{"compound": "Al₂GeI₂", "system": "2D sheet, two monolayers in the same orientation, iodine above germanium", "method": "r2SCAN+D3(BJ)", "electronic density of states near the Fermi level (within about 0.2 eV) [states/eV per atom]": 0.186}
{"compound": "InBiPBr", "system": "2D sheet, bilayer, 180° twist, Bi on top of In", "method": "r2SCAN+D3(BJ)", "remark": "doubtful", "electronic density of states near the Fermi level (within about 0.2 eV) [states/eV per atom]": 0.189}